rhombohedral Sr₃InRhO₆ (space group #167); the Bethe-Salpeter equation for an X-ray absorption spectrum (on r²SCAN's bands); X-ray absorption cross section at the first maximum of the oxygen K edge from the Bethe–Salpeter equation: 1.71 Mb
Pb2Te3 (space group C2/c); r²SCAN+rVV10; shear modulus G: 14 GPa; Young's modulus: 36 GPa